Compound; Case; Method; Remark; Result
amorphous SiO2 with 4.1 OH per nm²; band of the symmetric C-H stretch of CH2 bonded to C and N (one mode per cell) at the reacting site after the step (O)2Hf(NEtMe)2* + H2O → (O)2Hf(NEtMe)(OH)* + HNEtMe (earlier: Hf(NEtMe)4 binds at O-H and loses NEtMe as HNEtMe, then the grafted group loses NEtMe as HNEtMe to another O-H), 1.5 nm² cell; GGA-PBEsol; "not checked against measurements; one small patch, and a learned potential made the glass; the product may have lower forms; rough, from few k-points"; infrared intensity (per cell, summed over both in-plane directions) 67 km/mol
hydroxylated monoclinic HfO2(-111), with 2.3 terminal OH and 2.3 bridging OH per nm²; "band of the bend of OH bonded to two Hf (the highest in wavenumber of 4 such; one mode per cell) at the reacting site after the step O-H* + O-Hf(OH)3* → (O)2Hf(OH)2* + H2O (earlier: HfCl4 binds at O-H and loses Cl as HCl, then H2O replaces the grafted group's Cl with OH, releasing HCl (three times)), 1.3 nm² cell"; GGA-PBEsol; "not checked against measurements; the product may have lower forms"; infrared intensity (per cell, field normal to the surface) 0.5 km/mol
amorphous InGaZnO4 with a surface OH density of 6.9 nm⁻²; "band of the In-O stretch of O bonded to Al, Ga and In (mixed with the bend of OH bonded to Al and In; one mode per cell) at the reacting site before the step O-H* + O-AlMe2* → (O)2AlMe* + CH4 (earlier: AlMe3 monomer binds at O-H and loses Me as CH4), 1.2 nm² cell"; rev-vdW-DF2; "not checked against measurements; one small patch, and a learned potential made the glass; less sure, as it couples to atoms that were held"; infrared intensity (per cell, field normal to the surface) 0.4 km/mol
uncovered (0001) face of ruthenium; band of the rock of CH2 bonded to C and three Ru (one mode per cell) at the reacting site before the step Et* → CH2=CH2* + H* (earlier: Et is adsorbed alone), 1.0 nm² cell; rev-vdW-DF2; not checked against measurements; infrared intensity (per cell, field normal to the surface) 0.0 km/mol
saturated GaN(10-10) with one Ga–NH2 bond per topmost Ga and one N–H bond per topmost N; band of the bend of NH bonded to Ga and Hf (one mode per cell) at the reacting site after the step N-H* + HfCl4 → N-HfCl3* + HCl, 1.0 nm² cell; r²SCAN+rVV10; "not checked against measurements; the product may have lower forms"; infrared intensity (per cell, field normal to the surface) 42 km/mol
β-Si3N4(10-10) with surface densities of 4.5 nm⁻² for NH2 and 4.5 nm⁻² for NH; "band of the antisymmetric C-H stretch of CH3 bonded to N (the 2nd highest in wavenumber of 3 such; 4 modes per cell) at the reacting site after the step N-H* + Hf(NMe2)4 → N-Hf(NMe2)3* + HNMe2, 1.3 nm² cell"; r²SCAN+rVV10; "not checked against measurements; the product may have lower forms"; infrared intensity (per cell, field normal to the surface) 55 km/mol
otherwise H-covered Si(110); band of the symmetric C-H stretch of CH3 bonded to Si (one mode per cell) at the reacting site after the step SiH3CH3(g) → SiH2CH3* + H* (at two bonded surface atoms (bare Ge and bare Ge)), 1.3 nm² cell; GGA-PBEsol; "not checked against measurements; the product may have lower forms; rough, from few k-points"; infrared intensity (per cell, summed over both in-plane directions) 1.1 km/mol
bare Mo(110); "band of the bend of CH bonded to two C and two Mo (the 7th highest in wavenumber of 7 such; 3 modes per cell) at the reacting site before the step C5H5* → C5H4* + H* (earlier: Cp is adsorbed alone), 1.1 nm² cell"; r²SCAN+rVV10; not checked against measurements; infrared intensity (per cell, field normal to the surface) 4.9 km/mol